Simulation summary

With DFT (r2SCAN), we obtain for Al$_{6}$ZnAg$_{12}$ [R-3] a ρλ product along the least favorable axis of 16.5 ×10⁻¹⁶ Ω m².
With DFT (r2SCAN), we obtain for CuPt$_{4}$Pd$_{4}$ [I4/mmm] an avg. Im ε$_{inter}$ for λ from 800 to 2500 nm of 61.
With DFT (r2SCAN), we obtain for Yb$_{3}$O$_{4}$Br [Cmcm] a volume per atom of 16 Å³ per atom.
Calculations on PrLaLi$_{2}$O$_{2}$Te$_{2}$ [P4mm] with DFT (r2SCAN) yield a nearest-neighbour La–O distance of 2.40 angstrom, a nearest-neighbour Pr–O distance of 2.40 angstrom and a nearest-neighbour Li–Te distance of 2.74 angstrom.
With r2SCAN+rVV10, we obtain for Sr2SnSb2 [P4/mbm] a volume per atom of 32 Å³ per atom.
With DFT (r2SCAN), we obtain for MgNa$_{6}$O$_{4}$ [P6$_{3}$mc] a valence-band separation E$_{v1}$ − E$_{v2}$ of 0.00 eV.
Calculations on In$_{2}$RhSc [Cmcm] with DFT (r2SCAN) yield a 5p orbital population per In atom (occupied states) of 2.2 and a centre of gravity of the occupied In 5p states with respect to the Fermi energy of -3.14 eV.
With r2SCAN+rVV10, we obtain for Pb$_{2}$AgRbBr$_{6}$ [R3] a 6p orbital population per Pb atom (occupied states) of 1.4, a 4p orbital population per Br atom (occupied states) of 5.5 and a centroid of the occupied Br 4p PDOS (E$_{VBM}$ = 0) of -1.99 eV.
Calculations on Ti$_{2}$SbTe$_{2}$ [R-3m] with r2SCAN+rVV10 yield an enthalpy of formation of -0.7 eV/atom.
Calculations on SnBaSiSe$_{4}$ [P2$_{1}$/m] with r2SCAN+rVV10 yield a hole effective mass at 2° from [101] of 0.91 m0, a m*$_{h}$,b of 1.3 m0 and a hole effective mass at 12° from [10−1] of 5.4 m0.
Calculations on Au$_{2}$La$_{6}$PN [P2$_{1}$/c] with r2SCAN+rVV10 yield a nearest-neighbour La–N distance of 2.55 angstrom, a nearest-neighbour La–P distance of 2.89 angstrom and a nearest-neighbour La–Au distance of 3.07 angstrom.
Calculations on UK$_{2}$Se$_{3}$ [C2/m] with r2SCAN+rVV10 yield a volume per atom of 31 Å³ per atom.
With DFT (r2SCAN), we obtain for ZnSr$_{2}$PN [P2$_{1}$/m] a 3d orbital population per Zn atom (occupied states) of 9.9, a centroid of the occupied Zn 3d PDOS (E$_{VBM}$ = 0) of -7.05 eV, a 3p orbital population per P atom (occupied states) of 4.8, a centroid of the occupied P 3p PDOS (E$_{VBM}$ = 0) of -2.13 eV, a 2p orbital population per N atom (occupied states) of 4.8 and a centroid of the occupied N 2p PDOS (E$_{VBM}$ = 0) of -1.60 eV.
Calculations on PtSrGeO$_{6}$ [P-31c] with DFT (r2SCAN) yield a ⟨μ$_{spin}$(Pt)⟩ including induced moments of 2 μ_B.
Calculations on PbSrK$_{2}$F$_{8}$ [P2/m] with DFT (r2SCAN) yield a potassium electric field gradient (V$_{zz}$) of 2.35 ×10²¹ V/m², an asymmetry parameter η of the K EFG tensor of 0.99, an absolute value of the nuclear quadrupole coupling constant of potassium of 3.43 MHz, a highest ν$_{NQR}$(K) of 1.97 MHz, a strontium electric field gradient (V$_{zz}$) of -8.76 ×10²¹ V/m² and an asymmetry parameter η of the Sr EFG tensor of 0.51.
With DFT (r2SCAN), we obtain for GaInSr [C2/m] an interband ε$_{2}$ at 0.5 eV of 26, an interband ε$_{2}$ at 0.75 eV of 28, an interband ε$_{2}$ at 1 eV of 29, an interband ε$_{2}$ at 1.25 eV of 27, an interband ε$_{2}$ at 1.5 eV of 27 and an interband ε$_{2}$ at 2 eV of 30.
With hybrid DFT (HSE06), we obtain for Sc$_{2}$Cu$_{2}$Ge$_{4}$O$_{13}$ [P2$_{1}$/m] a calculated E$_{g}$^dir of 4.44 eV.
Calculations on GeHTe [P-1] with r2SCAN+rVV10 yield a m$_{h}$ at 3° to [100] of 0.13 m0, a hole mass m$_{h}$ at 3° off the b-axis of 0.64 m0 and a hole effective mass m$_{h}$* at 2° from the (001) normal of 21 m0.
With DFT (r2SCAN), we obtain for RhRuLaAs$_{2}$ [I-4m2] a bare intraband plasma frequency ħω_p of 3.65 eV, a minimum Drude plasma frequency over polarization directions of 3.45 eV, a lowest plasmon excitation energy of 15.87 eV, a solar-weighted absorptance of an optically thick sample of 48 %, a T$_{vis}$ of a 10 nm film of 25 % and a spectral width of the indefinite-permittivity range of 0.00 eV.
With hybrid DFT (HSE06), we obtain for GaK$_{3}$Sb$_{2}$ [Ibam] a calculated bandgap energy of 1.3 eV.
Calculations on Sc6Pd5Zn [Cmmm] with DFT (r2SCAN) yield an interband ε$_{2}$ at 0.5 eV of 56, an interband ε$_{2}$ at 0.75 eV of 26, an interband ε$_{2}$ at 1 eV of 16, an interband ε$_{2}$ at 1.25 eV of 9.7, an interband ε$_{2}$ at 1.5 eV of 7.1 and an interband ε$_{2}$ at 2 eV of 5.7.
Calculations on ZnTl$_{3}$Na$_{3}$Br$_{8}$ [R-3m] with r2SCAN+rVV10 yield an energy above the hull (EAH) of 63 meV per atom, a cohesive energy of 2.85 eV/atom, a density of 4.91 g cm⁻³ and a ΔE$_{f}$ with SOC of -1.217 eV/atom.
Calculations on Au$_{2}$CaBaSb$_{2}$ [P-3m1] with r2SCAN+rVV10 yield a nearest-neighbour Au–Sb distance of 2.73 angstrom, a nearest-neighbour Ca–Au distance of 3.26 angstrom and a nearest-neighbour Ba–Sb distance of 3.55 angstrom.
With DFT (r2SCAN), we obtain for Au$_{4}$PdCa$_{5}$ [P4/mmm] an enthalpy of formation of -0.8 eV/atom.
With r2SCAN+U+rVV10, we obtain for vacancy-ordered double perovskite CrCs$_{2}$I$_{6}$ a 5p orbital population per Cs atom (occupied states) of 6.0, a centre of gravity of the occupied Cs 5p states with respect to the Fermi energy of -7.27 eV, a 3d orbital population per Cr atom (occupied states) of 4.7, a centre of gravity of the occupied Cr 3d states with respect to the Fermi energy of -2.05 eV, a 5p orbital population per I atom (occupied states) of 5.4 and a centre of gravity of the occupied I 5p states with respect to the Fermi energy of -1.40 eV.
With r2SCAN+rVV10, we obtain for Cu$_{2}$BaSb$_{3}$ [I4/mmm] a plasma frequency of 5.32 eV, an rms electron group velocity at E$_{F}$ of 10.6 ×10⁵ m/s, a product of electrical resistivity ρ and carrier mean free path λ of 19.7 ×10⁻¹⁶ Ω m², a minimum plasma frequency of 1.05 eV, a max. plasma freq. of 6.48 eV and a product of bulk resistivity and mean free path (ρ$_{0λ}$) along the optimal axis of 13.4 ×10⁻¹⁶ Ω m².
With r2SCAN shifted to the HSE06 gap, we obtain for FrCmO$_{2}$ [P6$_{3}$/mmc] a static index of refraction (electronic only) of 2.06, an optical permittivity ε$_{opt}$ of 4.26, a 589 nm refractive index of 2.12, a birefringence in the long-wavelength limit of 0.087, a birefringence (λ = 589 nm) of 0.093 and a ν$_{d}$ of 24.
Calculations on MnV2Se4 [C2/m] with DFT (r2SCAN) yield a m*$_{h}$,b of 1.4 m0, an effective hole mass m$_{h}$ parallel to [10−1] of 2.8 m0 and a hole effective mass m$_{h}$* at 20° from the (001) normal of 5.3 m0.
Calculations on Na2PdIn2O6 [C2/m] with hybrid DFT (HSE06) yield a calculated bandgap energy of 3.6 eV.
Calculations on Pt$_{2}$MgSr$_{8}$ [C2/m] with DFT (r2SCAN) yield a Fermi-level DOS including spin-orbit effects of 0.88 per eV per atom.
Calculations on Ir$_{2}$WTi$_{3}$ [Cmmm] with DFT (r2SCAN) yield an interband ε$_{2}$ at 0.5 eV of 50, an interband ε$_{2}$ at 0.75 eV of 37, an interband ε$_{2}$ at 1 eV of 41, an interband ε$_{2}$ at 1.25 eV of 41, an interband ε$_{2}$ at 1.5 eV of 42 and an interband ε$_{2}$ at 2 eV of 41.
Calculations on RhLiNa$_{2}$H$_{6}$ [P-3m1] with hybrid DFT (HSE06) yield a calculated bandgap energy of 4.0 eV.